DFT results

When gaseous AlOF2 (name: difluorooxoaluminium) is calculated with ωB97M-V//ωB97X-D3(BJ), the change in cation energy upon geometry optimization from the neutral structure is -0.90 eV and the energy of the optimised anion relative to the vertically formed anion is -0.46 eV.
We ran DFT-LDA on ZrO2 (polar orthorhombic Pca2₁) doped with Ca on 3.12% of the cation sublattice and charge-balanced by vacancies on 1.56% of O sites ((001) film at -1% biaxial strain, one quasi-random Zr31CaO63 cell) (remark: not checked against measurements) and found that its average clamped static dielectric constant is 24.1, its static relative permittivity ε_r along the film normal at constant strain is 26.9, its one third of the trace of the optical dielectric tensor is 5.42, its static relative permittivity ε_r along the long axis a at constant strain is 20.5, its static dielectric constant along b at fixed strain is 25.0 and its static dielectric constant along the polar c axis at fixed strain is 26.9.
We ran LAK with a full core hole on r2SCAN geometries on an O atom (neighbours Ga at 1.91 Å (which has 5 O), Zn at 1.98 Å (4 O), Zn at 2.06 Å (5 O), In at 2.08 Å (6 O); 3.38 Å from the defect) at an O vacancy (charge 0; the missing O was bonded to 2 In and 1 Zn; nearest metals In at 1.7 Å, Zn at 1.8 Å, In at 1.9 Å, In at 3.3 Å and Zn at 3.3 Å) in amorphous In-Ga-Zn-O (In:Ga:Zn = 3:1:1) (1 eV broadening, energy scale calibrated to ZnO's measured peak) (remark: such values missed their lab check; a learned potential made the glass; it may ionize in a larger cell; includes a lasting rearrangement of the glass) and found that its O K-edge absorption threshold (taken at a cross-section of 0.25 Mb) is 532.46 eV, its normalized first moment of the O K-edge XAS spectrum over 528–548 eV is 538.67 eV, its photon energy of the 1st of 2 absorption maxima at the oxygen K edge is 535.4 eV and its O K-edge XAS peak position (peak 2 of 2) is 537.3 eV.
We ran r2SCAN-D4//PBE0-D3(BJ) on the gas-phase reaction Ba(NEtMe)2 → Ba(NHMe)(NEtMe) + C2H4 (remark: not checked against measurements) and found that its reaction enthalpy ΔH_r at T = 298 K is 88.6 kJ mol⁻¹.
We ran LC-ωPBE-D3(BJ)/SMD//B3LYP-D4 with no outer waters on the aqueous conversion of [Cr(C2H4O7P2)(H2O)4]⁻ (octahedral, quartet, ligand bound by 2 phosphoryl O, protonated at alcohol O) to [Cr(C2H5O7P2)(OH)(H2O)3]⁻ (octahedral, quartet, ligand bound by 2 phosphoryl O, protonated at alcohol O and phosphoryl O) (balanced by liquid water; ligand, in any protonation state: 1-hydroxyethane-1,1-diphosphonate) (remark: not checked against measurements) and found that its standard Gibbs energy change (ΔG°, 25 °C) is -6.3 kJ mol⁻¹.
When the breaking of the Zr-O bond in a cluster model of ZrO2, ZrF3-OZr(OH)3, on reaction with HF2⁻ in the aqueous phase (3 further explicit waters, etchant at 1 mol/L, a path on which the metal first binds the new group) is calculated with ωB97M-V/C-PCM//B3LYP-D4 (remark: this method missed its lab check; the metal has fewer neighbors than in many solids, so may react far more easily than its film; the metal may hold too few waters; ωB97M-V's barriers on metals are below measured ones; forms with a further bridge, which can be much lower, were left out), the ΔG‡ at 25 °C (maximum rise in G from the reactants or any prior minimum) is 50.7 kJ mol⁻¹ and the base-10 logarithm of the per-bond Eyring rate in s⁻¹ at 25 °C and an etchant concentration of 1 mol L⁻¹ is 3.9.
When the asymmetric 33.6° grain boundary (-2 -13 5)/(-3 -3 2) (Σ33) in CsCl-type RuAl is calculated with LAK + Landauer transport (remark: the same calculation in r2SCAN missed its lab check on pure metals' clean boundaries; a form of nearly equal energy has another resistance), the ASR (area-specific resistance) is 1.43 fΩ m², the mean reflection coefficient for electrons arriving from the (-2 -13 5) grain is 65.1 %, the mean reflection coefficient for electrons arriving from the (-3 -3 2) grain is 66.7 % and the Landauer conductance per unit area is 0.4602 ×10¹⁵ S/m².
When the H_i–H_i center in monoclinic hafnium oxide (P2_1/c) (in its lowest form at each charge) is calculated with r2SCAN meta-GGA (remark: the pair may not be bound; not checked against measurements), the charge-state transition level (0/2+) referenced to the VBM is 2.62 eV, the d(E_T − E_V)/dp, +2/0 level is 11 meV/GPa and the pressure coefficient of the energy separation from the (+2/0) level up to the CBM is -5 meV/GPa.
When B2 ScPd is calculated with RPBE + Boltzmann transport (remark: the same calculation in r2SCAN missed its lab check; the phonons aren't converged), the λ_mfp at 295 K, from ρλ/ρ_e-ph is 7.78 nm and the current-weighted electron mean free path at 295 K is 8.10 nm.
When a C atom (bonded to H and 2 C, and to Ru of the surface; one of 4 alike) of intact adsorbed benzotriazole on clean Ru(0001) (coverage 0.99 per nm²) is calculated with RPBE ΔSCF on r2SCAN+rVV10 geometries (remark: not checked against measurements), the core-level C 1s binding-energy shift (relative to C bonded to H and 2 C in gaseous benzotriazole, 1.38 and 1.39 Å from its heavy neighbours, after adding the adsorbate-free surface's work function) is -1.48 eV.
We ran r2SCAN on HSE06 geometries on the N_i defect in β-silicon nitride (charge +2, spin 1/2, about Cs symmetry) and found that its total spin population on the N atoms is 0.93 electrons and its total spin population on the Si atoms is 0.07 electrons.
We ran r2SCAN+rVV10 + harmonic transition-state theory on rescaled rev-vdW-DF2 geometries and vibrations on near-surface O migration away from the bulk at Al-terminated θ-CuAl2(001) (1.4 O atoms/nm², from its most stable site 2.15 to 5 Å deep to that up to 2.15 Å deep) (remark: not checked against measurements) and found that its rate constant at 200 °C expressed as log₁₀(k/s⁻¹) is -1.4, its rate constant at 300 °C expressed as log₁₀(k/s⁻¹) is 1.1 and its rate constant at 400 °C expressed as log₁₀(k/s⁻¹) is 2.9.
We ran harmonic transition-state theory on RPBE//rev-vdW-DF2 on CH3NCH2(a) → CH3NCH(a) + H(a) on the W(110) facet and found that its log10 of the forward rate constant in s⁻¹ at 200 °C is 11.0, its log10 of the forward rate constant in s⁻¹ at 300 °C is 11.4, its log10 of the forward rate constant in s⁻¹ at 400 °C is 11.7, its log10 of the backward rate constant in site⁻¹ s⁻¹ at 300 °C and unit coverages is 4.5 and its log10 of the reactive sticking probability at 300 °C is 0.0.
We ran ωB97M-V//PBE0-D3(BJ) on the gas-phase reaction BMe2(NEtMe) → BHMe2 + MeN=CHMe (remark: not checked against measurements) and found that its reaction enthalpy ΔH_r at T = 298 K is 207.9 kJ mol⁻¹, its reaction Gibbs energy, Δ_rG, at T = 298 K and p = 1 bar is 155 kJ mol⁻¹, its reaction Gibbs energy, Δ_rG, at T = 500 K and p = 1 bar is 117 kJ mol⁻¹ and its reaction Gibbs energy, Δ_rG, at T = 700 K and p = 1 bar is 80 kJ mol⁻¹.
We ran HSE06 hybrid DFT on the P_Si–V_O center in HfSiO4 (hafnium silicate) (I4_1/amd) (in its lowest form at each charge) (remark: not checked against measurements) and found that its minimum eigenvalue of the elastic dipole tensor P(q = +1), electron chemical potential at the VBM (positive for a defect that expands the host) is -9.8 eV, its middle eigenvalue of the elastic dipole tensor, charge state +1, E_F at the valence band maximum (positive for lattice expansion) is -5.7 eV and its largest elastic dipole eigenvalue at charge +1, Fermi energy at the valence-band maximum (positive if the lattice expands) is -2.9 eV.
When Ca and Zr co-doped wurtzite Al0.75Sc0.25N (4.17% and 4.17% of cation sites, respectively) (stress-free, one quasi-random Al32Sc12Zr2Ca2N48 cell, lowest unconstrained path found for polarization reversal in 48 formula units) is calculated with r2SCAN meta-GGA (remark: not checked against measurements), the ΔE_sw (switching barrier) is 62.8 meV per formula unit.
When H interstitial in amorphous Ga-Zn-O (Ga:Zn = 1:1) is calculated with r2SCAN meta-GGA (remark: a learned potential made the glass; the activation energy is too high, to judge by measurements), the sample-to-sample standard deviation of the long-range migration barrier out of the deepest site, charge state +1 is 0.06 eV.
We ran r2SCAN+SOC on Nb3Rh (Pm-3n) (r2SCAN structure) and found that its ρλ at constant λ is 14.9 ×10⁻¹⁶ Ω m².
We ran r2SCAN meta-GGA on the Ir_i defect in 4H-silicon carbide (P6_3mc) (net spin 1 μB at charge 0 and 0 μB at charge -1) (remark: such values missed their lab check) and found that its lattice relaxation energy in charge state 0, starting from the relaxed structure of charge state -1 is 0.45 eV, its HR factor, q = 0, starting at the q = -1 geometry is 14, its effective phonon frequency ħΩ for charge state 0 in the 0/-1 configuration coordinate diagram is 27 meV, its lattice relaxation energy in charge state -1, starting from the relaxed structure of charge state 0 is 0.49 eV, its HR factor, q = -1, starting at the q = 0 geometry is 15 and its effective phonon frequency ħΩ for charge state -1 in the 0/-1 configuration coordinate diagram is 27 meV.
When the gas-phase reaction SiH3Me → SiH2 + CH4 is calculated with transition-state theory on PBE0-D3(BJ) (remark: not checked against measurements), the lg(k∞/s⁻¹) at T = 200 °C is -18.0, the lg(k∞/s⁻¹) at T = 300 °C is -12.4 and the lg(k∞/s⁻¹) at T = 400 °C is -8.5.
We ran scalar-relativistic PBE0 on an isolated system of one neutral antimony atom and one neutral xenon atom (lowest electronic state found, relative to the separate atoms) (remark: not checked against measurements) and found that its E_int at R = 3.75 Å is 0.061 eV and its E_int at R = 4 Å is 0.021 eV.
When the decomposition of adsorbed CHC to adsorbed CH and adsorbed atomic carbon over the Si-terminated (011) surface of MnP-structured RhSi (lattice constants b < a < c) is calculated with rev-vdW-DF2, the length of the breaking C-C bond at the TS is 2.15 Å, the rigid-slab imaginary frequency at the first-order saddle point, given as a positive number is 322 cm⁻¹, the Bader charge on the adsorbate in the transition state (net) is -2.22 e and the ZPE(TS) − ZPE(reactant state) is -0.09 eV.
When hexagonal Mg2Ni (P6222) (r2SCAN structure) is calculated with HSE06 + Boltzmann transport with a constant mean free path (remark: the same calculation in r2SCAN missed its lab check; the mean Hall coefficient's sign depends on the scattering that is assumed), the 295 K ordinary Hall coeff. (low field, B along a, − for electrons, + for holes) is -0.391 ×10⁻¹⁰ m³/C, the ordinary part of the weak-field Hall coefficient at 295 K for H//c (R_H < 0 if electron-like) is -0.479 ×10⁻¹⁰ m³/C and the ordinary Hall coefficient R_0 in the weak-field limit at 295 K, averaged over directions (negative for electron-like carriers) is -0.420 ×10⁻¹⁰ m³/C.
We ran transition-state theory on r2SCAN+rVV10 on Mo(CO)6 adsorbed on a full inhibitor layer of butyl(dimethylamino)dimethylsilane (bound by SiMe2(nBu)(NMe2) + H* → SiC6H15* + C2H7N; 2.1 per nm²) on a-SiO2 (4.1 OH/nm²) (1.45 nm² cell, gas at 10 Pa) (remark: not checked against measurements; one patch of a glass that a learned potential made; the slab has a lower form; with estimated vibrations) and found that its log10(equilibrium coverage) of the molecularly adsorbed species at 250 °C, as a fraction of sites and with reactions neglected is -8.9.
We ran transition-state theory on optB88-vdW//r2SCAN+rVV10 on HfCl4 adsorbed on a full inhibitor layer of aniline (bound by aniline + OH* → C6H6N* + H2O; 2.7 per nm²), less one molecule per cell, on amorphous TiO2 with 4.1 OH per nm² (1.46 nm² cell, gas at 10 Pa) (remark: not checked against measurements; one patch of a glass that a learned potential made; with estimated vibrations) and found that its log10(equilibrium coverage) of the molecularly adsorbed species at 250 °C, as a fraction of sites and with reactions neglected is 0.0.
We ran ωB97M-V//ωB97X-D3(BJ) on SiH2(NCO) → SiH2 + NCO (gas phase) (remark: not checked against measurements) and found that its dissociation energy at 0 K is 3.87 eV.
We ran DD-RSH-CAM on the Ta_i defect in ordered Ga0.125Al0.875N (Cm) (an ordered alloy) (remark: a lower state may be missing; not converged with the cell's size; spin-orbit coupling matters here, and is left out; less sure for a partly filled d or f shell; a charge may not be stable; this method missed its lab check) and found that its charge-state transition level (0/+) referenced to the VBM is 4.39 eV, its charge-state transition level (0/+) under the CBM is 1.60 eV, its charge-state transition level (-/0) referenced to the VBM is 4.50 eV and its charge-state transition level (-/0) under the CBM is 1.49 eV.
When the reaction MoO2(acac)2 → MoO(acac)2* + O* (with further changes of bonds; MoO2(acac)2 = bis(acetylacetonato)dioxomolybdenum) on clean C54-TiSi2(001) (1.57 nm² cell) is calculated with r2SCAN+rVV10 (remark: this method missed its lab check on barriers; a higher saddle may lie on the way; other bonds change too; the slab has a lower form), the transition-state energy relative to the separated reactants is -5.74 eV and the maximum activation energy from any minimum along the reaction path is 0.04 eV.
When the gas-phase dissociative electron attachment e⁻ + MoCpCl(CO)3 → MoCl(CO)3 + Cp⁻ is calculated with B2GP-PLYP-D3(BJ)//ωB97X-D3(BJ) (remark: not checked against measurements), the thermochemical threshold at 0 K is 1.82 eV.
When gaseous SnF(OH)3 (name: fluorotrihydroxotin) is calculated with binary-encounter-Bethe (BEB) theory on Hartree-Fock orbitals with an ωB97M-V threshold (remark: not checked against measurements), the σ_max (total electron-impact ionization) is 8.78 Å² and the position of the maximum in the electron ionisation cross-section is 98 eV.
We ran HSE06 hybrid DFT on the Ge_Ga–V_Ga center in GaN (gallium nitride) (charge -1, spin 1/2, about Cs symmetry, nucleus: N with 4 Ga at 1.94 to 1.98 Å, 2.97 Å from the atom with the most spin, mean of 2 alike) and found that its a_iso(¹⁴N) is 4.78 MHz, its ¹⁴N dipolar HFCC A_dip (A∥ = A_iso + 2A_dip) is 2.07 MHz, its ¹⁴N quadrupole coupling constant e²qQ/h is -0.07 MHz, its net unpaired spin inside the atomic Voronoi polyhedron is 0.035 electrons, its PAW-sphere s spin population of the atom is 0.002 electrons and its net p-electron spin within the atom's projector augmented-wave sphere is 0.026 electrons.
When the gas-phase reaction BCl(OH)2 → B(OH)2 + Cl is calculated with a collision-limit estimate on ωB97M-V//PBE0-D3(BJ) (remark: not checked against measurements), the upper bound on log10(k∞/s⁻¹) at 200 °C is -39.9, the upper bound on log10(k∞/s⁻¹) at 300 °C is -30.0 and the upper bound on log10(k∞/s⁻¹) at 400 °C is -23.0.